First-principles data

At the r2SCAN+rVV10 level, Na2MgCl4 (Fd-3m, #227) shows a computed energy band gap of 5.8 eV.

At the DFT-HSE06 level, Mg3ZnO4 (Pm-3m, #221) shows a computed energy band gap of 4.2 eV.

According to DFT-HSE06, Cd7ZnTe8 (F-43m, #216) has a computed energy band gap of 1.6 eV.

According to DFT-r2SCAN, Li2Fe3Ni18B6 (R-3m, #166) has a computed energy band gap of 0.0 eV.

According to r2SCANh, Rb3La2AuS4 (P21/c, #14) has a computed energy band gap of 1.8 eV.

At the r2SCAN+rVV10 level, GaV(P2O7)2 (P21, #4) shows a computed energy band gap of 1.5 eV.

According to DFT-HSE06, Gd3TaO4N2 (Cmc21) has a computed energy band gap of 4.2 eV.

According to DD-r2SCANH with spin-orbit coupling, Mg2ZnO3 (P4/mmm, #123) has a computed energy band gap of 5.5 eV.

At the r2SCAN+U level, KNaMo3O10 (Pnma, #62) shows a computed energy band gap of 3.3 eV.

At the DFT-r2SCAN level, SrCo3Rh3As4 (P-6m2, #187) shows a computed energy band gap of 0.0 eV.

According to DFT-HSE06, La12AgIr5O36 (P-1, #2) has a computed energy band gap of 0.0 eV.

At the DFT-PBEsol level, Nb4CN2 (I4/mmm) shows a computed energy band gap of 0.0 eV.

According to DFT-HSE06, Ba3Tb2O6 (P42/mnm) (remark: 4f levels left out) has a computed energy band gap of 4.1 eV.

According to DFT-HSE06, SrAu2O2 (I41/amd, #141) has a computed energy band gap of 2.2 eV.

According to DFT-HSE06, RaSn2O5 (P21/c, #14) has a computed energy band gap of 4.0 eV.

At the DFT-r2SCAN level, Na2BN (Imm2, #44) shows a computed energy band gap of 3.2 eV.